DFT results

With SG4, we obtain for SnCd2SiSb4 [I-42m] a formation enthalpy of 0.1 eV atom⁻¹. With r²SCAN, we obtain for Ti2ZrHfN4 [Pmm2] a cell parameter a of 3.056 Å, a unit-cell parameter b of 5.285 Å, a c-axis lattice parameter of 5.295 Å, a density of 8.184 g/cm3 and a mean NN distance of 2.182 Å. With LDA, we obtain for CuPbAsO4 [P-1] (+1.5% biaxial strain in the (001) plane, other dimensions held) a calculated min. direct gap of 1.990 eV. With GGA-PBEsol, we obtain for Rh3CuAl2 [P4/mmm] an incompressibility of 213 GPa. Calculations on LiZrIrSn [F-43m] with GGA-PBEsol (remark: without LO-TO splitting) yield a top zone-centre optical mode of 383 cm-1. With GGA-PBEsol, we obtain for VPd [Pmma] a DOS near EF (about ±0.2 eV) of 1.222 states/eV per atom, an average electron speed at the Fermi level of 2.817 10⁵ m/s, a directionally averaged bare plasma frequency of 4.901 eV and a directionally averaged resistivity–mean free path product of 7.434 10⁻¹⁶ Ω m². Calculations on HgCd2Se3 [Cc] (+1.5% biaxial strain in the (001) plane, other dimensions held) with TPSS yield a calculated min. direct gap of 0.150 eV. Calculations on Ga2AgCuBr8 [C2] (at 6 GPa) with LDA yield a calculated E_gap of 1.6 eV.